DFT results

- AlB2-type NbB2(11-20), film thickness 10.8 Å: GGA-PBEsol E_surf 3.0 J/m²
- Co, slab model of the (111) surface, with a thickness of about 8 Å: GGA-PBE workfunction 5.0 eV
- Hf3ZrS5Se3 in Pm, No. 6, Cl dopant on a S site (site 3 of 5), substituted fraction x = 1/10: GGA-PBE (remark: doubtful) M_tot per cell 0.000 μB, maximum local spin moment 0.000 μB
- TaNbAs4 in Cm: MACE-MPA-0 (machine-learned potential) lowest optical phonon frequency at Γ (imaginary shown as negative) 118.4 cm-1
- CdHgSSe in P3m1, No. 156: GGA-PBE (remark: doubtful: it includes the strain energy of another functional's geometry) formation energy -0.4 eV atom⁻¹
- CaC2 in I4/mmm, (001) surface, 9.5 Å film: DFT-LDA computed band gap Eg 1.5 eV
- Zr2AlN MAX phase: AM05 computed band gap Eg 0.0 eV
- AlInSbBi in Pmm2, No. 25: optB88-vdW (remark: doubtful: the cell and its end members may not have kept one structure) energy of mixing ΔE_mix (reference states: In2SbBi and Al2SbBi, both in space group P4mm) 48.66 meV/atom
- Ag6AsPS6 in R3: SCAN (remark: doubtful: it includes the strain energy of another functional's geometry) formation energy -0.2 eV atom⁻¹
- InGa(110) in Pm-3m, No. 221, film thickness 10.0 Å: GGA-PBE computed band gap Eg 0.0 eV
- Ta2F in Fmmm, No. 69, neutral Ta vacancy, periodic cell with 36 atoms: r2SCAN meta-GGA mean radial shift ⟨Δr⟩ of the defect's first neighbours (negative if inward) 0.112 Å, maximum host-atom displacement Δr_max 0.381 Å
- MoFe2B4(001) in Immm, No. 71, film thickness 18.8 Å: r2SCAN meta-GGA near-Fermi-level density of states (DOS, window half-width ≈ 0.2 eV) 0.381 states/eV per atom, electron spin polarization in an energy window around EF -43.40 %, maximum local spin moment 2.115 μB
- zincblende GaSb(110) in F-43m, No. 216, film thickness 6.5 Å: PET-MAD-S 1.6 (machine-learned potential) E_surf 0.6 J/m²
- Hf3ZrC3N in R3m, No. 160, Cl dopant on a C site (site 3 of 3), substituted fraction x = 1/12: AM05 (remark: doubtful: it includes the strain energy of another functional's geometry) substitution energy 1.9 eV
- MgCdSSe in Pmm2, No. 25, P dopant on a Se site, substituted fraction x = 1/8: GGA-PBEsol lattice constant a 4.077 Å, b lattice parameter 4.179 Å, lattice parameter c 5.903 Å, average bond length at the dopant site (4 nearest neighbors) 2.513 Å, per-atom volume change ΔV/V0 -0.548 %
- Al2CTe in R3m, (11-20) surface, 9.2 Å film: GGA-PBEsol (remark: doubtful: it includes the strain energy of another functional's geometry) E_surf 0.5 J/m²
- PdPtGeSi(100) in Pmn2_1, No. 31, film thickness 3.6 Å: GGA-PBEsol E_surf 1.2 J/m²
- rocksalt SrO(001), film thickness 12.8 Å: SevenNet-l3i5 (machine-learned potential) E_surf 0.5 J/m²
- W2SSe3 in P3m1: HSE06 hybrid DFT computed widest DOS gap near the Fermi level EF 1.377 eV, computed E_gap (HOMO-LUMO) 1.377 eV
- Sn3S2Se4 in Cm, No. 8: r²SCAN+D3(BJ) harmonic mean of the directional hole effective masses 0.476 m_0
- TaNb3As4P4 in Cm, No. 8: GGA-PBEsol average distance between Nb and its 11 nearest neighbours 2.791 Å, average distance between Ta and its 11 nearest neighbours 2.782 Å
- chalcopyrite CdSnAs2(110), film thickness 8.6 Å: HSE06 hybrid DFT computed minimum direct energy gap 1.378 eV; vs observed: bulk CdSnAs2 (chalcopyrite, I-42d): band gap = 0.26 eV
- Zr2S3Se in P-3m1, No. 164, neutral Se vacancy, periodic cell with 36 atoms: GGA-PBE (remark: doubtful: the moment doesn't fit the electron count, so bands are partly filled on this k-mesh) M_tot per cell 1.557 μB, maximum local spin moment 0.364 μB
- In2AlSb3 in P3m1, No. 156, Cd dopant on an Al site, substituted fraction x = 1/4: DFT-LDA (remark: doubtful: it includes the strain energy of another functional's geometry) substitution energy 0.6 eV
- Bi4Se4I3Br in Pm, No. 6: r2SCAN meta-GGA formation energy -0.6 eV atom⁻¹
- YAuSn in P6_3mc, No. 186, neutral Y antisite on the Au site, periodic cell with 36 atoms: GGA-PBEsol near-Fermi-level density of states (DOS, window half-width ≈ 0.4 eV) 0.308 states/eV per atom
- PtNi5(110) in Pmmm, No. 47, film thickness 8.4 Å: DFT-LDA near-Fermi-level density of states (DOS, window half-width ≈ 0.2 eV) 1.828 states/eV per atom, electron spin polarization in an energy window around EF -79.69 %, maximum local spin moment 0.722 μB
- RuNiSi4 in P4/mmm, No. 123: SCAN near-Fermi-level density of states (DOS, window half-width ≈ 0.4 eV) 0.338 states/eV per atom
- W2MoS6, neutral W vacancy (site 1 of 2) in a sheet, 27 atoms per supercell, pure elements as reference: PET-OMat-S (machine-learned potential) energy of formation 6.1 eV
- GaInAlN3(100) in C2/m, No. 12, film thickness 15.0 Å: r2SCAN meta-GGA E_vac − E_CBM 6.5 eV
- Ga2AlP2Sb in P3m1, No. 156, N dopant on a P site (next to 1 Al and 3 Ga), substituted fraction x = 1/8: GGA-PBEsol lattice constant a 3.949 Å, lattice parameter c 9.725 Å, average bond length at the dopant site (4 nearest neighbors) 2.067 Å, per-atom volume change ΔV/V0 -4.309 %
- Ge3Si3N8 in R3, No. 146, Sb dopant on a Ge site, substituted fraction x = 1/6: HSEsol computed widest DOS gap near the Fermi level EF 1.860 eV, computed E_gap (HOMO-LUMO) 0.874 eV, maximum local spin moment 0.211 μB